wurtzite AlN [P63mc], C migration by the interstitial mechanism, path: the lowest for long-range travel within one plane, charge +2
functional: DFT-HSE06
remark: a rival form or path lies close; not checked against measurements
lowest principal value of the migration dipole tensor, P_saddle − ⟨P_ground⟩ with the ground state averaged over its orientations (positive when it dilates the lattice): -14.2 eV
middle principal value of the elastic dipole difference between the transition state and the orientational average of the ground state, positive for expansion: -2.4 eV
maximum eigenvalue of the elastic dipole difference P_saddle − ⟨Pgs⟩, with ⟨ ⟩ the average over orientations (positive = expansive): 0.4 eV

bixbyite In₂O₃, Vac_In-mediated Ca_In diffusion, path: the lowest for long-range travel, charge -4
functional: DFT-PBEsol
remark: the pair may not be bound; a rival form or path lies close; not checked against measurements
lowest principal value of the migration dipole tensor, P_saddle − ⟨P_ground⟩ with the ground state averaged over its orientations (positive when it dilates the lattice): -7.6 eV
middle principal value of the elastic dipole difference between the transition state and the orientational average of the ground state, positive for expansion: 1.5 eV
maximum eigenvalue of the elastic dipole difference P_saddle − ⟨Pgs⟩, with ⟨ ⟩ the average over orientations (positive = expansive): 4.2 eV

beta-Ga₂O₃ [C2/m], diffusion of interstitial magnesium, path: the lowest for long-range travel along one line, charge +2
functional: DFT-PBEsol
remark: a rival form or path lies close; not checked against measurements
lowest principal value of the migration dipole tensor, P_saddle − ⟨P_ground⟩ with the ground state averaged over its orientations (positive when it dilates the lattice): -6.1 eV
middle principal value of the elastic dipole difference between the transition state and the orientational average of the ground state, positive for expansion: -2.3 eV
maximum eigenvalue of the elastic dipole difference P_saddle − ⟨Pgs⟩, with ⟨ ⟩ the average over orientations (positive = expansive): 0.0 eV

α-Al₂O₃ [R3̄c], diffusion of interstitial copper, path: the lowest for long-range travel, charge +2
functional: DFT-r2SCAN
remark: the supercell may bias an open shell's anisotropy; not checked against measurements
lowest principal value of the migration dipole tensor, P_saddle − ⟨P_ground⟩ with the ground state averaged over its orientations (positive when it dilates the lattice): 1.7 eV
middle principal value of the elastic dipole difference between the transition state and the orientational average of the ground state, positive for expansion: 5.6 eV
maximum eigenvalue of the elastic dipole difference P_saddle − ⟨Pgs⟩, with ⟨ ⟩ the average over orientations (positive = expansive): 14.6 eV

4H-SiC, diffusion of interstitial titanium, path: the lowest for long-range travel within one plane, charge +2
functional: DFT-PBEsol
remark: the supercell may bias an open shell's anisotropy; not checked against measurements
lowest principal value of the migration dipole tensor, P_saddle − ⟨P_ground⟩ with the ground state averaged over its orientations (positive when it dilates the lattice): -9.8 eV
middle principal value of the elastic dipole difference between the transition state and the orientational average of the ground state, positive for expansion: 0.5 eV
maximum eigenvalue of the elastic dipole difference P_saddle − ⟨Pgs⟩, with ⟨ ⟩ the average over orientations (positive = expansive): 22.9 eV

HfO2 [Pca21], In migration by the interstitial mechanism, path: the lowest for long-range travel along one line, charge +1
functional: DFT-HSE06
remark: a rival form or path lies close; not checked against measurements
lowest principal value of the migration dipole tensor, P_saddle − ⟨P_ground⟩ with the ground state averaged over its orientations (positive when it dilates the lattice): -3.1 eV
middle principal value of the elastic dipole difference between the transition state and the orientational average of the ground state, positive for expansion: 2.4 eV
maximum eigenvalue of the elastic dipole difference P_saddle − ⟨Pgs⟩, with ⟨ ⟩ the average over orientations (positive = expansive): 20.2 eV

A-type La₂O₃, diffusion of interstitial zinc, path: the lowest for long-range travel within one plane, charge 0
functional: DFT-HSE06
remark: not checked against measurements
lowest principal value of the migration dipole tensor, P_saddle − ⟨P_ground⟩ with the ground state averaged over its orientations (positive when it dilates the lattice): 2.1 eV
middle principal value of the elastic dipole difference between the transition state and the orientational average of the ground state, positive for expansion: 12.3 eV
maximum eigenvalue of the elastic dipole difference P_saddle − ⟨Pgs⟩, with ⟨ ⟩ the average over orientations (positive = expansive): 22.5 eV

sphalerite (ZnS), Vac_S-mediated Cl_S diffusion, path: the lowest for long-range travel, charge +1
functional: DFT-r2SCAN
remark: a rival form or path lies close; not checked against measurements
lowest principal value of the migration dipole tensor, P_saddle − ⟨P_ground⟩ with the ground state averaged over its orientations (positive when it dilates the lattice): 8.9 eV
middle principal value of the elastic dipole difference between the transition state and the orientational average of the ground state, positive for expansion: 13.5 eV
maximum eigenvalue of the elastic dipole difference P_saddle − ⟨Pgs⟩, with ⟨ ⟩ the average over orientations (positive = expansive): 22.1 eV

Au [Fm-3m], W migration by the vacancy mechanism, path: the lowest for long-range travel, on Au's site, paired with a vacancy of Au
functional: DFT-r2SCAN
remark: the same calculation in PBEsol missed its lab check
lowest principal value of the migration dipole tensor, P_saddle − ⟨P_ground⟩ with the ground state averaged over its orientations (positive when it dilates the lattice): 1.6 eV
middle principal value of the elastic dipole difference between the transition state and the orientational average of the ground state, positive for expansion: 2.6 eV
maximum eigenvalue of the elastic dipole difference P_saddle − ⟨Pgs⟩, with ⟨ ⟩ the average over orientations (positive = expansive): 9.0 eV

zinc blende SiGe, diffusion of interstitial tin, an ordered alloy, path: the lowest for long-range travel, charge 0
functional: DFT-PBEsol
remark: a rival form or path lies close; not checked against measurements
lowest principal value of the migration dipole tensor, P_saddle − ⟨P_ground⟩ with the ground state averaged over its orientations (positive when it dilates the lattice): -9.6 eV
middle principal value of the elastic dipole difference between the transition state and the orientational average of the ground state, positive for expansion: -2.3 eV
maximum eigenvalue of the elastic dipole difference P_saddle − ⟨Pgs⟩, with ⟨ ⟩ the average over orientations (positive = expansive): 10.6 eV

fcc Rh, Vac_Rh-mediated In_Rh diffusion, path: the lowest for long-range travel
functional: RPBE
remark: the same calculation in PBEsol missed its lab check
lowest principal value of the migration dipole tensor, P_saddle − ⟨P_ground⟩ with the ground state averaged over its orientations (positive when it dilates the lattice): -1.6 eV
middle principal value of the elastic dipole difference between the transition state and the orientational average of the ground state, positive for expansion: 2.6 eV
maximum eigenvalue of the elastic dipole difference P_saddle − ⟨Pgs⟩, with ⟨ ⟩ the average over orientations (positive = expansive): 12.9 eV

anatase (TiO₂), diffusion of interstitial sodium, path: the lowest for long-range travel, charge +1
functional: DFT-PBEsol
remark: not checked against measurements
lowest principal value of the migration dipole tensor, P_saddle − ⟨P_ground⟩ with the ground state averaged over its orientations (positive when it dilates the lattice): -6.8 eV
middle principal value of the elastic dipole difference between the transition state and the orientational average of the ground state, positive for expansion: 4.9 eV
maximum eigenvalue of the elastic dipole difference P_saddle − ⟨Pgs⟩, with ⟨ ⟩ the average over orientations (positive = expansive): 9.3 eV